DFT results

RPBE//rev-vdW-DF2 gives the reaction Mo(PhEt)2(g) + 11 CH3OH(g) → Mo(s) + 11 CO(g) + 16 CH4(g) (PhEt: ethylbenzene) (remark: this method missed its lab check, putting depositions too far uphill) a ΔE_rxn (electronic) of -3.07 eV, a Δ_rG at 200 °C, p_i = 1 bar for every gas of -14.80 eV, a Δ_rG at 300 °C, p_i = 1 bar for every gas of -16.90 eV and a Δ_rG at 400 °C, p_i = 1 bar for every gas of -18.98 eV.